First-principles data

ruthenium monosilicide (RuSi) [#221], in shear on (112) along [11-1], other stresses relaxed | r2SCAN | d(Ru–Si) of the most stretched bond at shear strain γ = 0% 2.523 Å | d(Ru–Si) of the most stretched bond at shear strain γ = 1.4% 2.542 Å | d(Ru–Si) of the most stretched bond at shear strain γ = 3.5% 2.572 Å | d(Ru–Si) of the most stretched bond at shear strain γ = 7% 2.626 Å | d(Ru–Si) of the most stretched bond at shear strain γ = 10.5% 2.686 Å